Calculated properties

- 4H-carborundum, substitutional Er on the Si site (ErSi), at the 2a Wyckoff position with 4 C nearest neighbours, average distance 1.88 Å: r2SCAN closest erbium–carbon distance, charge state +1 2.20 Å, displacement of Er from the lattice site in charge state +1 0.20 Å